First-principles data

r²SCAN ΔSCF run on sphalerite-type cadmium telluride, I–vacancy complex (I_Te–V_Cd), charge -1, atom: I with 3 Cd at 2.98 Å, part of the defect (remark: such values missed their lab check, which had only other elements) finished: I 3d core-level shift with respect to I_Te in the +1 charge state = -0.74 eV, I 3d initial-state CLS vs. I_Te (q = +1) = -0.79 eV, core-hole screening contribution to the I 3d binding-energy shift with respect to substitutional I_Te with charge +1 = 0.05 eV